First-principles data

We ran r2SCAN meta-GGA on the Ca-Cu compound CaCu (No. 194) and found that its volume per atom is 26.5 Å^3/atom.